reaction MoH2Cp2* + H* → MoHCp2* + H2* on Mo(110) precovered with 4.6 H per nm², surface cell area 1.75 nm²; r2SCAN+rVV10//rev-vdW-DF2 (remark: the same calculation in rev-vdW-DF2 missed its lab check on clean surfaces' barriers; only an estimate, as no saddle converged); E<sub>a</sub> relative to separately adsorbed reactants: 2.55 eV
reaction of adsorbed H<sub>2</sub>O with adsorbed O to give 2 adsorbed OH on Ru(10-11); rev-vdW-DF2 (remark: this method missed its lab check); E<sub>a</sub> relative to separately adsorbed reactants: 0.38 eV
reaction RhCl(PF3)2* + B* → Rh(PF3)2* + BCl* on the Rh(211) surface; optB88-vdW//rev-vdW-DF2 (remark: the same calculation in rev-vdW-DF2 missed its lab check; a bond is so stretched that an adsorbate may be little more than its pieces; the barrier may be far too high, as the path may not begin at the reactant's lowest pose; the path may not begin at the reactant's pose); E<sub>a</sub> relative to separately adsorbed reactants: 1.32 eV